First-principles data

MgAg2SnSe4 (C2/m) was studied in PBE, where its mean atomic volume equals 22.5 A^3/atom.
ScTaPb2Ge2 (C2) was studied in PBE, where its mean atomic volume equals 21.0 A^3/atom.